We ran DD-RSH-CAM with spin-orbit coupling on sanmartinite (ZnWO₄) and found that its calculated bandgap difference (lowest direct − fundamental, DD-RSH-CAM) is 0.02 eV.
When trigonal Co₂Ga₂Rh₃Te₈ in P3̄m1 is calculated with r2SCAN+rVV10, the shear modulus μ is 22 GPa and the modulus of elasticity is 59 GPa.
We ran r²SCAN on a (100) slab of palladseite (Pd₁₇Se₁₅) and found that its Ead (intact CH₄, r2SCAN) is -0.24 eV.
When orthorhombic NaPtAsS₂ in Cmc2₁ is calculated with rev-vdW-DF2, the calculated electronic band gap is 0.56 eV.
We ran r²SCAN on Cs3Ga3Te2S4 in C2/c and found that its volume is 35.5 A^3/atom.
We ran r²SCAN on rhombohedral Ba₃Sb₂O₈ in R3̄m and found that its density is 5.70 g/cc, its formation energy with respect to competing phases is 60 meV per atom and its cohesive energy (E_coh) is 4.94 eV atom⁻¹.
When LiScHf5Zr14O39 in P1 is calculated with r²SCAN, the net spin moment is 0.00 μ_B/atom.
When cubic TaPtAl in F4̄3m is calculated with r2SCANh, the volume is 18.2 A^3/atom.